{"compound": "IrSbP", "space_group": "P21/c", "system": "holes", "method": "r2SCAN + SOC", "remark": "The undoped crystal's own electrons and holes change the coefficient by 10 μV/K or more up to 10¹⁸ per cm³ at 900 K, and the second set's often at heavier doping and lower temperature too. Those values hang on the gap, and on giving electrons and holes the same relaxation time. r2SCAN usually makes a gap too narrow. HSE06 gives these bands a gap of 1.39 eV", "Seebeck coefficient at 900 K and a carrier concentration of 1e+18 cm⁻³ [μV/K]": 580, "Seebeck coefficient at 900 K and a carrier concentration of 1e+19 cm⁻³ [μV/K]": 504, "Seebeck coefficient at 900 K and a carrier concentration of 1e+20 cm⁻³ [μV/K]": 312, "Seebeck coefficient at 900 K and a carrier concentration of 1e+21 cm⁻³ [μV/K]": 139}
{"compound": "Ca3RuO6", "space_group": "R-3", "system": "at 600 K", "method": "DFT (r2SCAN)", "cubic anharmonic force as a percentage of the harmonic force at classical thermal displacements": 23, "percent of heat-carrying phonon scattering due to four-phonon processes": 7, "100 × κC/(κP + κC)": 18}